DFT results

compound, symmetry, system, method, remark, result
"GaN (wurtzite), Sr content 4.17% and Sn content 4.17% of cation sites", -, "stress-free, Ga44Sr2Sn2N48 SQS supercell, one configuration", DFT (r2SCAN), not checked against measurements, longitudinal sound speed along c at open circuit 7.66 km/s
hydroxyl-covered α-Al2O3(0001) surface bearing 15.3 bridging OH groups nm⁻², -, "reaction O-H* + O-ZrCl3* → (O)2ZrCl2* + HCl (later ligand exchange; following O-H* + ZrCl4 → O-ZrCl3* + HCl; the grafted Zr is bonded to one O and two OH of the surface), surface cell area 1.37 nm²", rev-vdW-DF2//r2SCAN+rVV10, r2SCAN+rVV10 missed its lab check on barriers; other bonds change too, "activation barrier 1.52 eV; reverse barrier (from an intermediate) 0.62 eV; overall barrier (largest rise from any state to a later one, desorption included) 1.87 eV"
RhSi, Pnma, B migration by the interstitial mechanism, DFT (r2SCAN), not checked against measurements, migration barrier for diffusion in three dimensions (without zero-point energy) 1.52 eV; migration barrier for diffusion in three dimensions (with zero-point energy) 1.49 eV
Cr-doped rocksalt AlN with 33.3% of the cation sites substituted, -, "stress-free, Al32Cr16N48 SQS supercell, one configuration", HSE06 on r2SCAN+rVV10 geometries, this method missed its lab check; an electronic state is unsure, theoretical band gap (counting any defect levels) 2.3 eV
Si(110) surface with all other sites capped by H, -, "band of the Si-Si stretch of SiH3 bonded to Si (mixed with the motion of the slab's own bonds; one mode per cell) at the reacting site after the step SiH4(g) → SiH3* + H* (at two bonded surface atoms (bare Si and bare Si)), 1.3 nm² supercell", rev-vdW-DF2, "not checked against measurements; the product may have lower forms; less sure, as it couples to atoms that were held", "infrared intensity (per cell, field normal to the surface) 0.1 km/mol"
gas-phase ligand-exchange reaction Ti(CH3)Cl3 + BH3 → TiH(CH3)Cl2 + BH2Cl, -, -, collision-limit rate theory on ωB97M-V//ωB97X-D3(BJ), "not checked against measurements; no saddle was found, and the real rate may be far lower; the pair may be trapped as a complex", "log10 of an upper bound on the reaction probability per collision (100 °C, high-pressure limit) -10.3; log10 of an upper bound on the reaction probability per collision (200 °C, high-pressure limit) -7.9; log10 of an upper bound on the reaction probability per collision (300 °C, high-pressure limit) -6.3; log10 of an upper bound on the reaction probability per collision (400 °C, high-pressure limit) -5.1"
Mn solute at the Σ5 (310)[001] STGB in bcc Mo, -, "substitutional solute on the Mo site, 6.37 atoms nm⁻²", LDA + Landauer transport, the same calculation in r2SCAN missed its lab check on pure metals' clean boundaries; the functionals differ widely on the added resistance; what a magnetic solute adds depends strongly on the functional; the functionals differ on the solute's moment; may not be converged, specific resistance added to the clean boundary's 0.070 fΩ m²; specific resistance 0.700 fΩ m²; mean electron reflection probability 47.2 %; Landauer conductance per area 0.6747 ×10¹⁵ S/m²
"Hf0.5Zr0.5O2:Sc (Pca2₁, 6.25% cation-site substitution, 1.56% of O sites vacant for charge balance)", -, "(001)-oriented film, ε = -1% (biaxial), one Hf15Zr15Sc2O63 special quasirandom structure, monodomain, x1 along the long cell axis, x3 along P referenced to fluorite", DFT-LDA, not checked against measurements, elastic constant C11 428 GPa; elastic constant C22 403 GPa; elastic constant C33 410 GPa; elastic constant C23 147 GPa; elastic constant C13 144 GPa; elastic constant C12 190 GPa
pristine AlN(10-10), -, "Cl atom (bonded to Mo, and to Al of the surface) of intact adsorbed MoO2Cl2, surface coverage 1.08 nm⁻²", r2SCAN ΔSCF on r2SCAN+rVV10 geometries, "its lab check passed, but had no case like this; partly dissociated, with a bond stretched by over 18%; at best metastable, as a reacted form is lower", "core-level Cl 2p3/2 binding energy (from the vacuum level of the adsorbate-free surface, calibrated to one measured line) 204.20 eV"
"Hf0.5Zr0.5O2:La (Pca2₁, 6.25% cation-site substitution, 1.56% of O sites vacant for charge balance)", -, "(111)-oriented film, ε = -1% (biaxial), one Hf15Zr15La2O63 special quasirandom structure, monodomain, x1 along the long cell axis, x3 along P referenced to fluorite", DFT (PBEsol), not checked against measurements, "piezoelectric constant d33,f of a clamped film (along its normal) -4.40 pm/V"
oxidation of the germanium model compound Ge(GeH3)3–GeH3 at its Ge–Ge bond by the HO2⁻ anion in water, -, "1 M etchant, +3 explicit H2O, multi-step oxidation", r2SCAN-D4/SMD//B3LYP-D4, this method missed its lab check; ωB97M-V's barriers for Ge and SiGe are far above those from measured etch rates, "Gibbs energy barrier at 25 °C (largest rise from the reactants or any minimum reached first) 79.3 kJ/mol; log10 of the Eyring rate per bond in s⁻¹ (25 °C, 1 mol/L of etchant) -1.1"
"HCl adsorbed on Ge(100)-(2×1), with one Cl on each dimer atom", -, "coverage 0.78 per nm², intact", RPA+rSE@PBEsol//r2SCAN+rVV10, not checked against measurements, adsorption energy (negative if bound) -0.16 eV
Ru(0001) (clean surface), -, "Cl atom (bonded to Ta, and to 2 Ru of the surface; one of 2 alike) of intact adsorbed TaCl5, surface coverage 0.99 nm⁻²", r2SCAN on r2SCAN+rVV10 geometries, -, "Bader charge of Cl (ground state) -0.53 e; Bader charge of Cl (with the core hole, counting its charge) -0.05 e; adsorbate's gain of Bader electrons with the core hole (which overstates the charge transfer) 0.66"
4H-SiC, -, "Ir_Si defect, 4H polytype, Si(h) site, q = +1, no phonon-carrier scattering, defect concentration 1×10²⁰ cm⁻³", PBEsol (partly with r2SCAN force constants) + T-matrix and Boltzmann transport, "the same calculation in r2SCAN missed its lab check on dopants that give free carriers; from a small supercell, whose images affect the defect strongly; the force constants are rough", mean phonon-defect scattering rate from the mass change alone (2 THz) 4.8 ns⁻¹; mean phonon-defect scattering rate from the mass change alone (3 THz) 71 ns⁻¹; mean phonon-defect scattering rate from the mass change alone (4 THz) 780 ns⁻¹; mean phonon-defect scattering rate from the mass change alone (6 THz) 110 ns⁻¹; mean phonon-defect scattering rate from the mass change alone (8 THz) 60 ns⁻¹; mean phonon-defect scattering rate from the mass change alone (12 THz) 67 ns⁻¹
amorphous 1:2:1 indium-gallium-zinc oxide, -, "O atom (bonded to 2 In and 1 Zn; 2.92 Å from the defect) at an O vacancy holding two H (charge +2; as one H on metal and a hydroxyl; the missing O was bonded to 1 Ga and 3 Zn; nearest metals Zn at 1.8 Å, Zn at 1.9 Å, Zn at 2.1 Å, Ga at 2.4 Å and In at 3.4 Å)", DFT (r2SCAN), such values missed their lab check; a learned potential made the glass, quadrupole coupling C_Q of ¹⁷O 5.82 MHz; field-gradient asymmetry η 0.23
amorphous InGaZnO4 (cooled at 3 K/ps), -, "O atom (neighbours Ga at 2.00 Å (which has 5 O), Zn at 2.00 Å (4 O), Zn at 2.06 Å (4 O), In at 2.36 Å (6 O)), defect-free, quenched sample 3, 1 eV broadening, energy scale calibrated to ZnO's measured peak", r2SCAN with half a core hole, such values missed their lab check; a learned potential made the glass, onset of the O K-edge absorption (where the cross-section reaches 0.25 Mb) 531.98 eV; centroid of the O K-edge absorption (over 528 to 548 eV) 538.51 eV; peak energy of the O K-edge absorption (1st of 3 peaks) 534.5 eV; peak energy of the O K-edge absorption (2nd of 3 peaks) 536.7 eV; peak energy of the O K-edge absorption (3rd of 3 peaks) 538.8 eV
hydroxylated monoclinic HfO2 (-111) facet with 2.3 terminal OH and 2.3 μ-OH groups per nm², -, "surface Hf atom (bonded to 6 O, and to O of the adsorbate; 1.6 Å below the adsorbate-free surface's top heavy atom) beside intact adsorbed SiMe3(OMe), surface coverage 0.76 nm⁻²", r2SCAN ΔSCF on r2SCAN+rVV10 geometries, "its lab check passed, but had no case like this; its calibration, in a metal, may not carry over; at best metastable, as a reacted form is lower; less sure for a transition metal in a compound", "core-level Hf 4f7/2 binding energy (from the vacuum level of the adsorbate-free surface, calibrated to one measured line) 21.60 eV"
gaseous PtH2, -, name: platinum dihydride, B2GP-PLYP-D3(BJ)//ωB97X-D3(BJ), not checked against measurements, vertical ionization energy 9.22 eV; adiabatic ionization energy 9.22 eV; vertical electron affinity 0.45 eV; adiabatic electron affinity 0.81 eV
TiN(111):NH (one NH in each N site of the next layer to grow), -, "reaction N-H* + MoO2Cl2 → N-MoO2Cl* + HCl, 0.93 nm² surface unit cell", r2SCAN+rVV10, this method missed its lab check on barriers; crowded by its periodic images; the adsorbed molecule is an ion, activation barrier (from the adsorbed state) 1.29 eV
gaseous WHF4, -, name: tetrafluorohydridotungsten, binary-encounter-Bethe (BEB) theory on Hartree-Fock orbitals with an ωB97M-V threshold, not checked against measurements; Hartree-Fock's electronic state may differ from DFT's, total electron-impact ionization cross section at 70 eV 7.04 Å²; total electron-impact ionization cross section at 100 eV 7.63 Å²; total electron-impact ionization cross section at 200 eV 7.10 Å²; total electron-impact ionization cross section at 500 eV 4.74 Å²; total electron-impact ionization cross section at 1000 eV 3.03 Å²
α-MoSi2, "I4/mmm, #139", Al_Si defect, DFT (r2SCAN), not checked against measurements, lowest principal value of the elastic dipole (positive if it expands the crystal) 0.4 eV; middle principal value of the elastic dipole (positive if it expands the crystal) 0.4 eV; highest principal value of the elastic dipole (positive if it expands the crystal) 8.0 eV
AlAs (aluminum arsenide), "F-43m, #216", "intrinsic stacking fault (ISF) on (111), at an electron carrier density ne of 10×10^20 cm^-3", PBEsol on r2SCAN geometries, not checked against measurements, fault energy 44.2 mJ/m²
gas-phase reaction Hf(NMe2)3(NEt2) → Hf(NHEt)(NMe2)3 + C2H4, -, -, ωB97M(2)//PBE0-D3(BJ), not checked against measurements, reaction enthalpy at 298 K 85.3 kJ/mol
beta-Si3N4, -, "(C_N + C_Si) complex, charge 0, spin 1/2, on the N site with 3 Si at a mean 1.73 Å, about Cs symmetry, nucleus: C with 1 C at 1.55 Å and 2 Si at 1.86 Å, part of the defect and with the most spin", DD-PBE0 on HSE06 geometries, -, isotropic ¹³C hyperfine coupling a 85.8 MHz; axial ¹³C hyperfine coupling b (A∥ = a + 2b) 70.4 MHz; net spin on the atom (in its Voronoi cell) 0.752 electrons